First-principles data

[rev-vdW-DF2] the reaction cyclo[C(CH2CH3)CH2CH2CH2CH2]* → cyclo[C(CH2CH3)CH2CH2CH2CH]* + H* on Ir(100) (remark: not checked against measurements): reaction energy at infinite separation of the adsorbed species = -0.77 eV